Calculated properties

- reaction Ru(cymene)(tmm)* → Ru(CH2C(CH)CH2)(cymene)* + H* on Ru(0001) precovered with 5.0 H per nm², 1.59 nm² cell, cymene: p-cymene, tmm: trimethylenemethane: harmonic transition-state theory on rev-vdW-DF2 (remark: this method missed its lab check on clean surfaces' barriers; the search may have missed a lower arrangement of the layer; may be too fast, as any rise to the separated fragments isn't counted) log10 k_fwd (s⁻¹) at 200 °C 8.0, log10 k_fwd (s⁻¹) at 300 °C 9.0, log10 k_fwd (s⁻¹) at 400 °C 9.7
- low-density a-InGaZnO₄ model with ρ = 4.75 g·cm⁻³, O atom (bonded to 2 In and 2 Zn; 2.50 Å from the defect) at an O vacancy holding one H (charge +1; as H on metal; the missing O was bonded to 1 In and 3 Zn; nearest metals Zn at 1.9 Å, In at 1.9 Å, Zn at 2.0 Å, Zn at 3.1 Å and Zn at 3.2 Å): r²SCAN (remark: not checked against measurements; a learned potential made the glass; without the cell's charged background, about 0.2 eV higher per unit of positive charge; with the core hole its sign may differ) initial-state O 1s core-level binding energy shift relative to the O average in the defect-free film 0.00 eV, initial-state O 1s core-level binding energy shift relative to the same atom in the defect-free structure 0.21 eV
- the gas-phase dissociative electron attachment e⁻ + Ge(NHMe)(NEtMe) → Ge(NEtMe) + NHMe⁻: PBE0-D3(BJ)//ωB97X-D3(BJ) (remark: not checked against measurements) thermochemical threshold at 0 K 2.90 eV
- otherwise H-covered Si(001)-2×1, reaction SiHCl(g) → SiHCl* (addition to dangling bonds; the Si atom bridges the two sites) at the two atoms of one dimer (bare Ge and bare Ge), 2.36 nm² cell: r2SCAN+rVV10 (remark: other bonds change too) ZPE correction to the reaction energy, separated reactants → product 0.07 eV